First-principles data

Crystal	Space group	System	Theory	Remark	Result	observed
CSiO4	I41md	P substituting for O (1-fold site), 1 in 16	DFT-PBEsol	-	net magnetic moment of the simulation cell (spin only) 1 Bohr magnetons; max. atomic spin moment m_s 0.253 Bohr magnetons	-
orthorhombic ordered CoNiSi3.5Ge0.5	Fmm2	neutral B interstitial defect, supercell size: 24 atoms	DFT-PBE	-	electronic DOS in a window of about ±0.4 eV centered on the Fermi energy 0.244 states/eV per atom	-
α-Sn	Fd-3m	(111) surface, 3.8 Å film, hydrogen-capped	PBEsol+D3	-	computed band gap 0.71 eV	bulk Sn (α, Fd-3m): band gap = 0.0 eV (0 K)
orthorhombic molybdenum boride (Mo5B6)	Cmmm	vanadium replacing Mo (site 1 of 3), with 20% vanadium	DFT-PBEsol	-	electronic DOS in a window of about ±0.4 eV centered on the Fermi energy 0.411 states/eV per atom	-
Bi2GaAlO6	R3	Ti substituting for Bi (site 1 of 2), 1 in 8	DFT (LDA)	-	lattice parameter along the a axis 5.351 Å; cell parameter along the c axis 13.27 Å; mean distance between the dopant and its 6 nearest neighbours 2.112 Å; ΔV_atom/V_atom -1.581 %	-
Cu4Zn	I4/m	-	rSCAN	-	electronic DOS in a window of about ±0.2 eV centered on the Fermi energy 0.277 states/eV per atom	-
MoPBr	-	two-dimensional crystal	DFT (r2SCAN)	doubtful	ionization potential 3.51 eV	-
monoclinic Au-Ag compound Au6Ag	C2/m	-	EAM (force field)	-	bulk modulus 159 GPa	-